a 5-layer stack of MoSe2 in AbA BcB AbA CaC AbA stacking, sites lettered from the bottom, anions in capitals / optB86b-vdW (remark: not checked against measurements) / vacuum-aligned VBM (upper-side vacuum) -5.177 eV / CBM energy referenced to the top-surface vacuum level -4.256 eV
bilayer of GaSe-type Ga2SSe (Se-Ga-Ga-S from the bottom) on PtSe2 in AbC BccB stacking, bottom-up stacking notation, uppercase anions, strained into a commensurate 1×1 cell / DFT (LDA) (remark: not checked against measurements) / vacuum-aligned VBM (upper-side vacuum) -5.682 eV / CBM energy referenced to the top-surface vacuum level -4.570 eV
NbOI2-structured monolayer HfOF2, relaxed from a polar initial structure / PBEsol with spin-orbit coupling (remark: not checked against measurements; it has no polar well) / valence-band maximum (VBM) at Γ vs. vacuum above the slab -6.716 eV / vacuum-aligned CBM at the Gamma point (top-side vacuum reference) -3.154 eV
pair of In2S3 monolayers isostructural with α-In2Se3 and stacked as AbBcA (lower, fourfold side down) and BaCcB (upper, fourfold side up), biaxial strain of -2%, stacking sequence read from the bottom up, capital letters denote anions / HSE06 on r2SCAN+rVV10 geometries (remark: not checked against measurements; a layer's own planes slip at some shifts, so it may keep its form only by symmetry) / valence band edge relative to the vacuum level above the top surface (at 0.17 of the distance from Γ to M) -5.869 eV / share of the VBM partial charge density in layer 1 from the bottom 48 % / share of the VBM partial charge density in layer 2 from the bottom 52 % / vacuum-aligned CBM at the Gamma point (top-side vacuum reference) -3.871 eV / fraction of the CBM probability density in layer 1 from the bottom 52 % / fraction of the CBM probability density in layer 2 from the bottom 48 %
180°-twisted MgBr2 bilayer with AbC AcB stacking, stacking listed bottom to top, anions in uppercase / DFT (LDA) (remark: not checked against measurements) / vacuum-aligned VBM (upper-side vacuum) -7.419 eV / CBM energy referenced to the top-surface vacuum level -2.830 eV
bilayer of BiTeI (Te-Bi-I from the bottom) in AbC BaC stacking, stacking listed bottom to top, anions in uppercase / optB86b-vdW (remark: not checked against measurements) / vacuum-aligned VBM (upper-side vacuum) -6.017 eV / CBM energy referenced to the top-surface vacuum level -4.805 eV
bilayer of GaSe-type GaInSe2 (Se-Ga-In-Se from the bottom) in AbbA BaaB stacking, stacking listed bottom to top, anions in uppercase / HSE06 on r2SCAN+rVV10 geometries (remark: not checked against measurements) / valence band edge relative to the vacuum level above the top surface (at 0.17 of the distance from Γ to M) -6.331 eV / share of the VBM partial charge density in layer 1 from the bottom 34 % / share of the VBM partial charge density in layer 2 from the bottom 66 % / vacuum-aligned CBM at the Gamma point (top-side vacuum reference) -4.465 eV / fraction of the CBM probability density in layer 1 from the bottom 72 % / fraction of the CBM probability density in layer 2 from the bottom 28 %
6-layer stack of BN in Ab Bc Ca Bc Ca Ab stacking, stacking listed bottom to top, anions in uppercase / optB86b-vdW (remark: not checked against measurements) / vacuum-aligned VBM (upper-side vacuum) -5.577 eV / CBM energy referenced to the top-surface vacuum level -1.532 eV
bilayer of GaSe-type GaInS2 (S-Ga-In-S from the bottom) on SnSe2 in AbC AbbA stacking, bottom-up stacking notation, uppercase anions, strained into a commensurate 1×1 cell / rev-vdW-DF2 (remark: not checked against measurements) / vacuum-aligned VBM (upper-side vacuum) -6.274 eV / CBM energy referenced to the top-surface vacuum level -5.630 eV
a parallel bilayer of WGe2N4 in AbBcBbA BcCaCcB stacking, sites lettered from the bottom, anions in capitals / DFT (LDA) (remark: not checked against measurements) / vacuum-aligned VBM (upper-side vacuum) -5.323 eV / CBM energy referenced to the top-surface vacuum level -4.214 eV
a bilayer of MoSiGeN4 (N-Ge-N-Mo-N-Si-N from the bottom) on MoSi2N4 in AbBcBbA CbBaBbC stacking, sites lettered from the bottom, anions in capitals, strained to a common lattice / HSE06 on r2SCAN+rVV10 geometries (remark: not checked against measurements) / valence-band maximum (VBM) at Γ vs. vacuum above the slab -5.206 eV / share of the VBM partial charge density in layer 1 from the bottom 99 % / share of the VBM partial charge density in layer 2 from the bottom 1 % / CBM energy at the K point referenced to the top-surface vacuum level -3.625 eV / fraction of the CBM probability density in layer 1 from the bottom 0.00 % / fraction of the CBM probability density in layer 2 from the bottom 100 %
bilayer of HfSSe (S-Hf-Se from the bottom) on ZrS2 in AbC AcB stacking, bottom-up stacking notation, uppercase anions, strained into a commensurate 1×1 cell / rev-vdW-DF2 with spin-orbit coupling (remark: not checked against measurements) / valence-band maximum (VBM) at Γ vs. vacuum above the slab -5.750 eV / share of the VBM partial charge density in layer 1 from the bottom 0.00 % / share of the VBM partial charge density in layer 2 from the bottom 100 % / CBM energy at the M point referenced to the top-surface vacuum level -5.426 eV / fraction of the CBM probability density in layer 1 from the bottom 99 % / fraction of the CBM probability density in layer 2 from the bottom 1 %
bilayer of α-In2Se3-type Al2Se3 (fourfold side up) on α-In2Se3-type Al2Se3 (fourfold side down) in AbBcA BcAaB stacking, stacking listed bottom to top, anions in uppercase / HSE06 on r2SCAN+rVV10 geometries (remark: not checked against measurements) / valence band edge relative to the vacuum level above the top surface (at 0.24 of the distance from Γ to M) -5.134 eV / share of the VBM partial charge density in layer 1 from the bottom 50 % / share of the VBM partial charge density in layer 2 from the bottom 50 % / CBM energy at the M point referenced to the top-surface vacuum level -2.817 eV / fraction of the CBM probability density in layer 1 from the bottom 50 % / fraction of the CBM probability density in layer 2 from the bottom 50 %
SnSSe/ZrSe2 van der Waals bilayer in AbC BcA stacking, upper SnSSe layer with S facing ZrSe2, Se facing vacuum and Sn in between, bottom-up stacking notation, uppercase anions, strained into a commensurate 1×1 cell / optB86b-vdW (remark: not checked against measurements; rough, as the gap is nearly or fully closed) / vacuum-aligned VBM (upper-side vacuum) -5.481 eV / CBM energy referenced to the top-surface vacuum level -5.336 eV
1T-MgI2 bilayer in the AA (AbC AbC) configuration, stacking listed bottom to top, anions in uppercase / rev-vdW-DF2 with spin-orbit coupling (remark: not checked against measurements) / valence-band maximum (VBM) at Γ vs. vacuum above the slab -6.169 eV / share of the VBM partial charge density in layer 1 from the bottom 50 % / share of the VBM partial charge density in layer 2 from the bottom 50 % / CBM energy at the M point referenced to the top-surface vacuum level -2.957 eV / fraction of the CBM probability density in layer 1 from the bottom 50 % / fraction of the CBM probability density in layer 2 from the bottom 50 %
bilayer of GaSe-type Ga2SSe (Se-Ga-Ga-S from the bottom) on HfS2 in AbC BaaB stacking, bottom-up stacking notation, uppercase anions, strained into a commensurate 1×1 cell / rev-vdW-DF2 (remark: not checked against measurements) / vacuum-aligned VBM (upper-side vacuum) -6.301 eV / CBM energy referenced to the top-surface vacuum level -5.572 eV
bilayer of GaSe-type GaInS2 (S-Ga-In-S from the bottom) on PtSe2 in AbC BccB stacking, bottom-up stacking notation, uppercase anions, strained into a commensurate 1×1 cell / DFT (LDA) (remark: not checked against measurements) / vacuum-aligned VBM (upper-side vacuum) -6.058 eV / CBM energy referenced to the top-surface vacuum level -4.820 eV
bilayer of GaSe-type Ga2SeTe (Se-Ga-Ga-Te from the bottom) on ZrSe2 in AbC BccB stacking, bottom-up stacking notation, uppercase anions, strained into a commensurate 1×1 cell / rev-vdW-DF2 with spin-orbit coupling (remark: not checked against measurements; rough, as the gap is nearly or fully closed) / valence-band maximum (VBM) at Γ vs. vacuum above the slab -4.665 eV / share of the VBM partial charge density in layer 1 from the bottom 0.00 % / share of the VBM partial charge density in layer 2 from the bottom 100 % / CBM energy at the M point referenced to the top-surface vacuum level -4.690 eV / fraction of the CBM probability density in layer 1 from the bottom 98 % / fraction of the CBM probability density in layer 2 from the bottom 2 %
bilayer of H-WSeTe (Se-W-Te from the bottom) in AbA CaC stacking, stacking listed bottom to top, anions in uppercase / optB86b-vdW (remark: not checked against measurements) / vacuum-aligned VBM (upper-side vacuum) -4.143 eV / CBM energy referenced to the top-surface vacuum level -3.352 eV
a parallel bilayer of MgBr2 on ZrSe2 in AbC AbC stacking, sites lettered from the bottom, anions in capitals, strained to a common lattice / r2SCAN+rVV10 (remark: not checked against measurements) / valence-band maximum (VBM) at Γ vs. vacuum above the slab -5.908 eV / share of the VBM partial charge density in layer 1 from the bottom 100 % / share of the VBM partial charge density in layer 2 from the bottom 0.00 % / CBM energy at the M point referenced to the top-surface vacuum level -5.035 eV / fraction of the CBM probability density in layer 1 from the bottom 100 % / fraction of the CBM probability density in layer 2 from the bottom 0.00 %
2L WSSe (SeWS–SWSe, AbA BcB stacking), out-of-plane pressure of 2 GPa, stacking labeled bottom to top, anions in uppercase / optB86b-vdW (remark: not checked against measurements) / vacuum-aligned VBM (upper-side vacuum) -4.602 eV / CBM energy referenced to the top-surface vacuum level -3.640 eV
5-layer stack of InSe in AbbA BccB AbbA CaaC AbbA stacking, stacking listed bottom to top, anions in uppercase / rev-vdW-DF2 with spin-orbit coupling (remark: not checked against measurements) / valence band edge vs. the vacuum level above the top surface (at 0.12 of the way along Γ→K) -5.559 eV / share of the VBM partial charge density in layer 1 from the bottom 12 % / share of the VBM partial charge density in layer 2 from the bottom 24 % / share of the VBM partial charge density in layer 3 from the bottom 30 % / share of the VBM partial charge density in layer 4 from the bottom 24 % / share of the VBM partial charge density in layer 5 from the bottom 11 %
AlGaS2Se monolayer of the α-In2Se3 structure type, stacked S-Al-Se-Ga-S upward from the bottom, reversed form, fourfold metal above, in the cell of the polar form with fourfold metal below / DFT-PBEsol (remark: not checked against measurements) / vacuum-aligned VBM (upper-side vacuum) -4.959 eV / CBM energy referenced to the top-surface vacuum level -3.728 eV
SnS-structured monolayer PbSe, relaxed from a polar initial structure / r2SCAN+rVV10 (remark: not checked against measurements; it has no polar well) / VBM relative to the vacuum level above, at 0.83 of the Γ–X line measured from Γ -4.603 eV / E_C − E_vac,top at 0.89 of the Γ→Y path -2.947 eV